We ran r²SCAN+U on triclinic Sr4CoMn2O9 (P1) and found that its rms displacement along one axis at 298 K (Sr) is 0.080 Å, its rms displacement along one axis at 298 K (Co) is 0.105 Å, its rms displacement along one axis at 298 K (Mn) is 0.061 Å and its rms displacement along one axis at 298 K (O) is 0.089 Å.
When monoclinic Zn3(AsO4)2 (P2_1/c) is calculated with r2SCAN, the rms displacement along one axis at 298 K (Zn) is 0.097 Å, the rms displacement along one axis at 298 K (As) is 0.074 Å and the rms displacement along one axis at 298 K (O) is 0.104 Å.
We ran r²SCAN+rVV10 on tetragonal Ag2BeSnSe4 (I-42m) and found that its rms displacement along one axis at 298 K (Ag) is 0.194 Å, its rms displacement along one axis at 298 K (Be) is 0.124 Å, its rms displacement along one axis at 298 K (Sn) is 0.111 Å and its rms displacement along one axis at 298 K (Se) is 0.127 Å.
We ran r2SCAN on rhombohedral Ti2AlC (R-3m) and found that its rms displacement along one axis at 298 K (Ti) is 0.057 Å, its rms displacement along one axis at 298 K (Al) is 0.091 Å and its rms displacement along one axis at 298 K (C) is 0.063 Å.
We ran r2SCAN on cubic Ho6Zn23 (Fm-3m) and found that its rms displacement along one axis at 298 K (Ho) is 0.084 Å and its rms displacement along one axis at 298 K (Zn) is 0.094 Å.
We ran r2SCAN on rhombohedral CaC6 and found that its rms displacement along one axis at 298 K (Ca) is 0.115 Å and its rms displacement along one axis at 298 K (C) is 0.066 Å.
We ran r2SCAN on orthorhombic LaGe5 (Immm) and found that its rms displacement along one axis at 298 K (La) is 0.088 Å and its rms displacement along one axis at 298 K (Ge) is 0.112 Å.
We ran r2SCAN on TlAgZnF6 (P-31c) and found that its rms displacement along one axis at 298 K (Tl) is 0.139 Å, its rms displacement along one axis at 298 K (Ag) is 0.141 Å, its rms displacement along one axis at 298 K (Zn) is 0.133 Å and its rms displacement along one axis at 298 K (F) is 0.164 Å.